Calculated properties

compound; symmetry; case; method; remark; theoretical bandgap [eV]; expt.
Fe5GaSi2; I4/mmm, no. 139; in the Fe5GaGe2 lattice; DFT (LDA); -; 0.00; -
Na3LiO4; Amm2, no. 38; -; DFT-HSE06; -; 4.24; -
Yb2NiPdSb2; P-4m2, no. 115; -; DFT-HSE06; 4f levels left out; 0.00; -
Ca2CuF8; C2/m, no. 12; -; LC-ωPBE; -; 6.62; -
Sr2ZrTaO6; Fm-3m; -1.5% uniaxial strain along [110]; DFT-HSE06; -; 0.00; -
CaSnZn2O4; Pmm2, no. 25; -; DFT-HSE06; -; 2.31; -
TlPbI3; Cmcm, no. 63; (001) in-plane biaxial strain of +1.2%; HSE06@PBE; -; 2.73; unstrained TlPbI3 (Cmcm): band gap = 2.3 eV (indirect)
Ti3S2Se4; P3m1, no. 156; -; rev-vdW-DF2; -; 0.00; -